compound	space group	system	method	calculated E_gap [eV]
monoclinic Cu₂CdGeSSe₃	Cm	under 2 GPa	r²SCAN0	2.14
trigonal RbMoTeO₆	P312	+1% strain along [0001], no Poisson relaxation	GGA-PBEsol	0.00
orthorhombic SrAg₂GaAl	Imm2	-	BEEF-vdW	0.00
orthorhombic ZrNb	Imma	-	r²SCAN	0.00